monoclinic ZrSn2S4Se2 [#8] ((010) in-plane biaxial strain of -0.75%) was studied in r²SCAN50, where its calculated minimum direct energy gap equals 4.047 eV. cubic nickel aluminum phosphide (NiAlP) [#216] was studied in PET-OMat-S (machine-learned potential), where its heat of formation equals -0.52 eV atom⁻¹. defect chalcopyrite CdAl2S4 [I-4] was studied in DFT (r2SCAN), where its static k value equals 7.6. rhombohedral cadmium tin oxide (CdSnO3) [#161] was studied in DFT (r2SCAN), where its density equals 7.481 g/cm^3, its mean nearest-neighbour distance equals 2.081 Å, its a equals 5.531 Å, its lattice parameter c equals 14.03 Å and its shortest distance between tin and a neighbouring atom equals 2.049 Å. Measurements on CdSnO3 (perovskite type, Pnma) find a density of 7.615 g/cm³ (X-ray cell volume). Within HSEsol, rhombohedral ordered Sn0.375Si0.625 [#160] (pressurized to 4 GPa) is found to have a volume per atom of 23.6 Å³ per atom. monoclinic ordered In0.5Ga0.5AsO4 [#5] was studied in DFT (r2SCAN) (remark: doubtful: two programs disagree under PBEsol), where its a equals 6.955 Å and its cell length b equals 7.036 Å. Within vdW-DF3-opt1, trigonal tantalum titanium carbide (Ta2Ti4C3) [#156] (remark: doubtful: it includes the strain energy of another functional's geometry) is found to have a heat of formation of -0.66 eV atom⁻¹. triclinic ordered In2.5Ga0.5NPAs [#1] was studied in DFT (r2SCAN), where its average nearest-neighbor distance for indium atoms equals 2.211 Å.